With HISS, we obtain for the H interstitial near the amorphous Al₂O₃/monolayer MoS₂ interface (depth 0.3 Å in 1L-MoS₂ (from interface 2), 1 O neighbours at q = +1, 1 S neighbours at q = -1) (remark: one site in one model; shallow levels aren't counted; includes a wider rearrangement of the stack; its depth differs with its charge) a thermodynamically stable charge state over the entire 1L-MoS₂ band gap of 1 e.